Calculated properties

DFT-LDA gives the polar Pca2₁ phase of ZrO2 with 3.12 cat.% Ba and 6.25 cat.% Ta (stress-free, one quasi-random Zr29Ta2BaO64 cell) a one third of the trace of the static dielectric tensor at fixed strain of 25.8, an ε_aa(0) at fixed strain, a being the long axis of 22.5, a clamped static relative permittivity along b of 28.7 and a static dielectric constant along the polar c axis at fixed strain of 26.1.